Simulation summary

Task: estimate the SevenNet-l3i5 (machine-learned potential) result for Sn substituting for Ge in GeSi4 in I41/amd (1 in 10).
Answer: substitution energy 0.73 eV